We ran r²SCAN on Rb$_{2}$TlPuO$_{6}$ (No. 139) and found that its splitting between the top valence band and the next same-spin band is 0.01 eV. We ran r2SCAN+rVV10 on CsRbAgBr$_{4}$ (No. 63) and found that its calculated E$_{gap}$ is 0.00 eV. We ran r²SCAN on Ti$_{4}$MnIn$_{3}$ (No. 123) and found that its plasma energy is 2.80 eV, its Fermi-surface rms average of v$_{F}$ is 3.02 ×10⁵ m/s, its ρ$_{0λ}$ product is 20.3 ×10⁻¹⁶ Ω m², its lowest free-carrier plasma energy is 1.59 eV, its largest intraband plasma frequency is 3.24 eV and its ρ$_{0λ}$ along the best axis is 15.5 ×10⁻¹⁶ Ω m². We ran r2SCAN+rVV10 on Y$_{4}$SiSbSe$_{2}$ (No. 10) and found that its DOS(E$_{F}$) (with SOC) is 0.23 per eV per atom. When Hf$_{3}$Po$_{2}$ (No. 139) is calculated with r2SCAN+rVV10, the DOS(E$_{F}$) (with SOC) is 0.55 per eV per atom. We ran r²SCAN on Ti$_{6}$Ir$_{2}$N (No. 12) and found that its imaginary part of the interband dielectric function at 3 eV is 16 and its imaginary part of the interband dielectric function at 5 eV is 9.0. When Cr$_{4}$SnGeC$_{2}$ (No. 187) is calculated with r²SCAN, the mean Bader basin volume V$_{Bader}$ of Cr is 9.7 Å³, the mean Bader basin volume V$_{Bader}$ of Sn is 22.9 Å³, the mean Bader basin volume V$_{Bader}$ of Ge is 19.2 Å³ and the mean Bader basin volume V$_{Bader}$ of C is 10.8 Å³. When KCaAsO$_{4}$ (No. 63) is calculated with r²SCAN, the stiffness matrix element C$_{11}$ is 129 GPa, the stiffness matrix element C$_{12}$ is 33.5 GPa, the stiffness matrix element C$_{13}$ is 27.2 GPa, the stiffness matrix element C$_{22}$ is 156 GPa, the stiffness matrix element C$_{23}$ is 58.7 GPa and the stiffness matrix element C$_{33}$ is 135 GPa. When YbAl$_{2}$Si$_{2}$O$_{8}$ (No. 165) is calculated with r²SCAN, the volume is 13.0 Å³ per atom. When NaPtIO$_{6}$ (No. 163) is calculated with r²SCAN, the avg. Bader charge (Na) is 0.91 e, the avg. Bader charge (Pt) is 1.67 e, the avg. Bader charge (I) is 3.47 e and the avg. Bader charge (O) is -1.01 e. When RbSrCdCl5 (C2/c) is calculated with r2SCAN+rVV10 shifted to the HSE06 gap, the 589 nm index of refraction with vibration direction approximately normal to (100) is 1.62, the RI at 589 nm (along b) is 1.64 and the refractive index (589 nm, 7° from c) is 1.65. We ran r²SCAN on Ni12SiB5 (Immm) and found that its σ$_{abs}$/V for a small spherical nanoparticle in water at λ = 400–700 nm is 19 μm²/μm³ and its σ$_{abs}$/V for a small spherical nanoparticle in water at λ = 700–1350 nm is 4.6 μm²/μm³. When MgInBi2 (P4/mmm) is calculated with r2SCAN+rVV10, the occupied Bi 6p band centre relative to E$_{F}$ is -2.91 eV. When CrNiPt$_{6}$ (No. 123) is calculated with r²SCAN, the DOS(E$_{F}$) (with SOC) is 1.31 per eV per atom and the atomization energy per atom with SOC is 5.08 eV per atom. We ran r2SCAN+rVV10 on Tl$_{3}$YSc$_{2}$Se$_{6}$ (No. 12) and found that its Sc–Se nearest-neighbor distance is 2.73 Å, its Y–Se nearest-neighbor distance is 2.84 Å and its Tl–Se nearest-neighbor distance is 3.22 Å. When Ag$_{4}$PbCl$_{6}$ (No. 8) is calculated with r2SCAN+rVV10, the occupied Cl 3p band center relative to the valence band maximum is -2.78 eV.